Crystal & Symmetry & Theory & Debye temperature from elastic constants [K] \\
\hline
orthorhombic ordered In$_{0.2}$Ga$_{0.8}$N & Imm2, #44 & PET-OMAD-S (machine-learned potential) & 527.9 \\
orthorhombic ordered KNa$_{0.5}$Li$_{0.5}$S$_{0.5}$Se$_{0.5}$ & Pmm2, #25 & WC & 271.9 \\
ZrTiAg & I4mm & HSE & 334.7 \\
Ag2Al2S3Te & C2 & GGA-PBEsol & 242.1 \\
InAl4P5 & Imm2 & GFN1-xTB (tight binding) & 409.6 \\
Li2MgZnH6 & R3 & GGA-PBEsol & 608.1 \\
orthorhombic ordered LuIn$_{0.5}$Ga$_{0.5}$N$_{2}$ & Amm2, #38 & LDA & 311.9 \\
KHSe & R3m & HSE & 158.8 \\